First-principles data

## gaseous FeBr(CO)4⁺, singlet, cation of: bromotetracarbonyliron
B2GP-PLYP-D3(BJ)//ωB97X-D3(BJ) results
remark: a ground state's spin is unsure
electronic energy of the quintet relative to the singlet: 0.46 eV
electronic energy of the triplet relative to the singlet: 0.53 eV

## gaseous FeCl2(CO)4, name: tetracarbonyldichloroiron
B2GP-PLYP-D3(BJ)//ωB97X-D3(BJ) results
electronic energy of the quintet relative to the singlet: 0.80 eV

## gaseous CoH2Cl, name: chlorodihydridocobalt
r²SCAN-D4//ωB97X-D3(BJ) results
remark: a ground state's spin is unsure; a species has a lower, rearranged form
electronic energy of the quintet relative to the singlet: 0.10 eV

## gaseous MnCl(CO)3, name: tricarbonylchloromanganese
PBE0-D3(BJ)//ωB97X-D3(BJ) results
electronic energy of the quintet relative to the singlet: 0.30 eV
electronic energy of the triplet relative to the singlet: 0.44 eV

## gaseous MnBr(CO)3, name: bromotricarbonylmanganese
PBE0-D3(BJ)//ωB97X-D3(BJ) results
electronic energy of the quintet relative to the singlet: 0.25 eV
electronic energy of the triplet relative to the singlet: 0.37 eV

## gaseous RuO(OH)⁻, singlet, anion of: hydroxooxoruthenium
ωB97M-V//ωB97X-D3(BJ) results
remark: a ground state's spin is unsure
electronic energy of the quintet relative to the singlet: 0.17 eV
electronic energy of the triplet relative to the singlet: 0.18 eV

## gaseous RuOI⁺, singlet, cation of: iodooxoruthenium
PBE0-D3(BJ)//ωB97X-D3(BJ) results
remark: a ground state's spin is unsure
electronic energy of the quintet relative to the singlet: 0.00 eV

## gaseous OsI4, name: osmium tetraiodide
ωB97M-V//ωB97X-D3(BJ) results
electronic energy of the quintet relative to the singlet: 0.22 eV
electronic energy of the triplet relative to the singlet: 0.29 eV

## gaseous CoH2F, name: fluorodihydridocobalt
ωB97M-V//ωB97X-D3(BJ) results
remark: a ground state's spin is unsure; a species has a lower, rearranged form
electronic energy of the quintet relative to the singlet: 0.11 eV